First-principles data

| Formula | Space group | Method | Remark | Result |
|---|---|---|---|---|
| Ca2FeO4 | Cmce | r2SCAN meta-GGA | the magnetic order is undecided | site magnetic moment (max.) 3.03 μ_B; net magnetization 0.53 T; abs((N_↑ − N_↓)/(N_↑ + N_↓)) at E$_{F}$ 32 %; energetic preference for ferromagnetism over the lowest-lying alternative ordering 1 meV per magnetic atom |
| monoclinic TiRuO$_{4}$ (titanium ruthenium oxide) | P2$_{1}$/c | r2SCAN meta-GGA | - | site magnetic moment (max.) 0.98 μ_B; net magnetization 0.00 T; energetic preference for ferromagnetism over the lowest-lying alternative ordering -162.7 meV per magnetic atom |
| Cu2MnTiO6 | P2/m | r2SCAN+U | the magnetic order is undecided | site magnetic moment (max.) 2.64 μ_B; net magnetization 0.11 T; energetic preference for ferromagnetism over the lowest-lying alternative ordering -41 meV per magnetic atom |
| cubic Cu$_{3}$Os$_{4}$O$_{12}$ (copper osmium oxide) | Im$\bar{3}$ | r2SCAN+U | - | site magnetic moment (max.) 0.84 μ_B; net magnetization 0.00 T; abs((N_↑ − N_↓)/(N_↑ + N_↓)) at E$_{F}$ 0.00 % |